Formula	System	Theory	Result
the reactant complex of the gas-phase oxidative addition IrCl3 + CH3CH2I → Ir(C2H5)Cl3I	triplet	ωB97X-D3(BJ)	entropy minus the summed entropies of the isolated reactants, all at 1 bar and 298 K -165.7 J/(mol K); q$_{Hirshfeld}$ (first reactant fragment) -0.37 e; spin density summed over the first reactant's atoms 1.93
intermediate local minimum on the PES of the gas-phase insertion Al(CH$_{3}$)$_{3}$ + SiHCl → Al(SiHClCH$_{3}$)(CH$_{3}$)$_{2}$	singlet, with both the old and the new bonds, off the path	ωB97X-D3(BJ)	entropy minus the summed entropies of the isolated reactants, all at 1 bar and 298 K -176.1 J/(mol K); Al···Cl separation in the additional bonding contact between the reactants 2.24 Å; Mayer bond order of the additional Al–Cl bond between the two reactants 0.70; q$_{Hirshfeld}$ (first reactant fragment) 0.09 e
reactant complex of the gas-phase ligand exchange Hf(N(CH3)2)3Cp + Al(CH3)3 → Hf(N(CH3)2)2(CH3)Cp + Al(N(CH3)2)(CH3)2	singlet	ωB97X-D3(BJ)	entropy minus the summed entropies of the isolated reactants, all at 1 bar and 298 K -228.2 J/(mol K); q$_{Hirshfeld}$ (first reactant fragment) 0.35 e
the product complex of the gas-phase ligand exchange Sc(N(CH3)2)3 + Al(CH3)3 → Sc(N(CH3)2)2(CH3) + Al(N(CH3)2)(CH3)2	singlet	ωB97X-D3(BJ)	entropy minus the summed entropies of the isolated reactants, all at 1 bar and 298 K -206.2 J/(mol K); N···Al separation in the additional bonding contact between the reactants 1.96 Å; Mayer bond order of the additional N–Al bond between the two reactants 0.57; q$_{Hirshfeld}$ (first reactant fragment) 0.28 e